Calculated properties

Task: estimate the DFT (r2SCAN) result for an H atom (no metal; nearest O at 2.59 and 3.43 Å; H at 0.747 Å) at an O vacancy holding two H (charge +1; as H2; the missing O was bonded to 1 Ga and 2 Zn; nearest metals Ga at 1.8 Å, Zn at 2.6 Å, Zn at 2.8 Å, In at 3.1 Å and Ga at 3.7 Å) in amorphous InGaZnO4 of low density (4.75 g/cm³) (remark: a learned potential made the glass; the structure isn't a minimum in HSE06; this form is never the stable one in HSE06).
Answer: atomic s spin population ρ_s in the PAW sphere 0.001 electrons